Computed values

a-WO3, reaction W-O + HF → W-F + H-O of one molecule with one W-O bond, at one 1.69 Å bond picked as typical, with the attacked W bonded to 6 O, and the leaving O to 1 W, in the product by r2SCAN+rVV10 (remark: a learned potential made the glass; its cells are open ones, with large voids; the attacked bond doesn't fully break) => leaving-group distance d(W–O_lg) at the attacked W 1.88 angstrom, d(W–F) between the attacked atom and the F from the molecule 1.89 angstrom, d(F_molecule–H_transferred) 2.10 angstrom, separation between the departing oxygen and the hydrogen being transferred 0.98 angstrom